First-principles data

transition-state theory on rev-vdW-DF2//r2SCAN+rVV10 (no better than guessing on published processes) predicts that the initial uptake of bis(cyclopentadienyl)cobalt after the inhibitor (dimethylamino)trimethylsilane (100 Pa; a layer with a one-molecule gap in each cell wherever it stays, which leaves SiOCH with none) on bare Cu(111) versus methylated amorphous SiO2 (a model of SiOCH), with 2.8 Si-CH3 and 1.4 OH per nm² (precursor at 10 Pa) (remark: this method missed its lab check on sticking probabilities; first steps on ideal surfaces, not a film's selectivity; one patch of a glass that a learned potential made; the slab may have a lower form; this approach missed its lab check on selectivity; uptake on Cu(111) may be too high) has a log10 of the uptake rate ratio of Cu(111) to SiOCH at 150 °C of 10.5, a log10 of the uptake rate ratio of Cu(111) to SiOCH at 250 °C of 7.4 and a log10 of the uptake rate ratio of Cu(111) to SiOCH at 350 °C of 5.4.